At the TASK level, a Si vacancy near the interface of SiO2 on the polar faces of 4H-SiC (5.8 Å into the 4H-SiC from interface 1, the Si face, (0001), of 4H-SiC against SiO2, at a site bonded to 4 C) (remark: one site in one model; a metastable level in HSE06; the same calculation in HSE06 missed its lab check) shows an E(-1/-2) − EV in terms of the 4H-SiC valence band edge of 2.00 eV.